TaNbV2Cr2 (P-4m2), 2 + 2 superlattice; SevenNet-l3i5 (machine-learned potential); bulk modulus 214 GPa
AlInCu₂S₂Te₂ (No. 1); PET-MAD-S 1.6 (machine-learned potential); bulk modulus 60 GPa
Al₂Pd₂LaAg (No. 164); SevenNet-l3i5 (machine-learned potential); bulk modulus 97 GPa
Co₂Ir₂SiGe (No. 99), 1/1 SL; PET-OMat-S (machine-learned potential); bulk modulus 223 GPa